Calculated properties

PbZnSnSe4 (lead zinc tin selenide) in I-4, -2% axial strain in the [001] direction | PET-OMAD-S (machine-learned potential) | volume: 29.7 Å³/atom
W3MoS4Se4 in P3m1, -1% biaxial strain in the (0001) plane | GFN1-xTB (tight binding) | hole mass (harmonic mean over directions): 1.228 m_e | energy relative to the unstrained cell: 2.320 meV/atom | mean in-plane stress, positive in tension: -2.129 GPa
NbTaAsP in Pmm2, -0.75% (001) biaxial strain | DFT (PBEsol) (remark: doubtful) | density of states within about 0.2 eV of the Fermi level: 0.117 states/eV per atom
CuCo2O3 (copper cobalt oxide) in P3m1, at 16 GPa | DFT (PBEsol) | volume: 9.9 Å³/atom